Computed values

hybrid DFT (HSE06) gives the V_Si(H)_4 defect near the interface of a SiO2 overlayer on Si(001), model 2 (2.7 Å from interface 1 on the Si side) (remark: one site in one model; includes a wider rearrangement of the stack; not checked against measurements) a binding energy against dissociation into 4 free H atoms (positive = bound), with charge 0 conserved of 10.82 eV, a binding energy relative to 4 atomic H (positive if bound), EF = 0 at the Si VBM of 10.74 eV, a binding energy relative to 4 free H atoms (positive if bound), Fermi level at mid-gap of Si of 10.82 eV and a binding energy w.r.t. 4 gas-phase H atoms (positive when bound), Fermi level at the conduction band edge of Si of 10.33 eV.